[r2SCAN on r2SCAN+rVV10 geometries] Ru(0001) surface with a 1/4 ML p(2×2) oxygen adlayer in hcp hollow sites, intact adsorbed WCl5, at a coverage of 0.99/nm²: WF after adsorption = 5.93 eV
[r2SCAN on r2SCAN+rVV10 geometries] bare Cu(111), intact adsorbed P(NMe2)3, coverage 1.14 per nm²: WF after adsorption = 3.01 eV
[r2SCAN on r2SCAN+rVV10 geometries] bare Co(0001), reacted HI (split into I (on Co) and H (on Co)), coverage 1.19 per nm² (remark: other products may be lower): WF after adsorption = 4.75 eV